First-principles data

Calculations on MgMoN2 (P6_3/mmc, hexagonal) (under biaxial strain of +4.5% in the (10-10) plane, other dimensions fixed) with DFT-r2SCAN yield an average nearest-neighbor distance of 2.146 Å, a minimum first-shell distance around Mg of 2.205 Å and a largest Mg–ligand distance in the first coordination shell of 2.258 Å.

With DFT-HSE06, we obtain for Sc3AlN4 (Pm-3m, cubic) (under biaxial strain of +4.5% in the (001) plane, other dimensions fixed) an average nearest-neighbor distance of 2.205 Å, a minimum first-shell distance around N of 2.205 Å and a largest N–ligand distance in the first coordination shell of 2.305 Å.

Calculations on TaCrSiC3 (P3m1) (on the lattice of TaMoSiC3) with DFT-r2SCAN yield an average nearest-neighbor distance of 1.978 Å and a mean bond length between the Cr site and its 4 nearest neighbours of 2.014 Å.

Calculations on MnCoNiSn (F-43m, cubic) (at the lattice parameters of MnCoNiAl) with DFT-r2SCAN yield an average nearest-neighbor distance of 2.482 Å and a mean bond length between the Sn site and its 8 nearest neighbours of 2.482 Å.

With r2SCAN+rVV10, we obtain for SnO (Pmn21) (+1.5% shear strain between [100] and [010]) an average nearest-neighbor distance of 2.117 Å, a minimum first-shell distance around O of 2.117 Å and a largest O–ligand distance in the first coordination shell of 2.128 Å.

Calculations on HfSSe (P3m1, trigonal) (under biaxial strain of -2.4% in the (0001) plane, other dimensions fixed) with r2SCAN+D3(BJ) yield an average nearest-neighbor distance of 2.576 Å, a minimum first-shell distance around Se of 2.634 Å and a largest Se–ligand distance in the first coordination shell of 2.647 Å.

Calculations on cuprite Cu2O (under biaxial strain of +3% in the (111) plane, other dimensions fixed) with DFT-r2SCAN yield an average nearest-neighbor distance of 1.879 Å, a minimum first-shell distance around Cu of 1.875 Å and a largest Cu–ligand distance in the first coordination shell of 1.883 Å.

Calculations on RbBa2TaO5 (Immm, orthorhombic) (under biaxial strain of +1.6% in the (010) plane, other dimensions fixed) with DFT-r2SCAN yield an average nearest-neighbor distance of 2.299 Å, a minimum first-shell distance around Ba of 2.706 Å and a largest Ba–ligand distance in the first coordination shell of 2.771 Å.

Calculations on SrAlSi (Cmcm, orthorhombic) (at the lattice parameters of CaAlSi) with DFT-r2SCAN yield an average nearest-neighbor distance of 2.752 Å and a mean bond length between the Sr site and its 17 nearest neighbours of 3.435 Å.

With DFT-PBEsol, we obtain for SrIrGe2 (R-3m, rhombohedral) (under biaxial strain of +2.25% in the (0001) plane, other dimensions fixed) an average nearest-neighbor distance of 2.722 Å, a minimum first-shell distance around Sr of 3.167 Å and a largest Sr–ligand distance in the first coordination shell of 3.167 Å.

Calculations on MgSn2S2Se (I4/mmm, tetragonal) (at the lattice parameters of MgPb2S2Se) with DFT-HSE06 yield an average nearest-neighbor distance of 2.643 Å and a mean bond length between the Sn site and its 6 nearest neighbours of 2.991 Å.

With DFT-r2SCAN, we obtain for Y2HfAs3 (P-3m1, trigonal) (at the lattice parameters of Y2HfP3) an average nearest-neighbor distance of 2.735 Å and a mean bond length between the As site and its 6 nearest neighbours of 2.757 Å.